First-principles data

a 4-layer stack of WS2 in AbA BcB CaC AcA stacking (sites lettered from the bottom, anions in capitals) was studied in optB86b-vdW (remark: not checked against measurements), where its lattice constant (fixed at the lone layer's) equals 3.168 Å, its interlayer binding energy (per interface) equals 25.16 meV/Å², its electrostatic potential step (vacuum above minus below) equals -115.6 mV and its out-of-plane 2D polarization (positive upward) equals -1.024 pC/m.